Simulation summary

monoclinic Ba₂Ca(BO₃)₂ [C2/m] by hybrid DFT (HSE06) => computed least direct gap 5.89 eV
triclinic Li₃Bi(C₆H₄O₃N)₄·4H₂O [P1] by r2SCAN+D4 => computed least direct gap 0.52 eV
NdAlO3 [R-3c] by hybrid DFT (HSE06) (remark: 4f levels left out) => computed least direct gap 5.80 eV, computed band gap with spin-orbit coupling 5.72 eV
Sr4As2O [I4/mmm] by hybrid DFT (HSE06) => computed least direct gap 1.91 eV